When a neutral O interstitial in Fe (space group Fm-3m) (27-atom cell) is calculated with PBEsol (remark: doubtful: the cells may be in different spin or electronic states, so their differences needn't come from the stated change), the density of states within about 0.4 eV of the Fermi energy is 1.399 states/eV per atom, the spin polarization near EF is -1.90 %, the cell spin magnetic moment is 3.804 μB and the largest local magnetic moment (spin contribution) is 1.793 μB.

We ran PBEsol on Sb incorporated on the Sn sublattice (Sb_Sn) (site 3 of 4) in Sn2GeSi (space group P3m1, no. 156) (1 in 16) and found that its density of states within about 0.4 eV of the Fermi energy is 0.172 states/eV per atom.

We ran PBEsol on Ta substituting for Zr (site 1 of 3) in Zr5Al2C3 (space group R-3m) (20% Ta) and found that its density of states within about 0.4 eV of the Fermi energy is 0.350 states/eV per atom.

When In incorporated on the Sn sublattice (In_Sn) in romarchite (tin monoxide) (1 in 16) is calculated with PBE+D3(BJ), the density of states within about 0.4 eV of the Fermi energy is 0.095 states/eV per atom.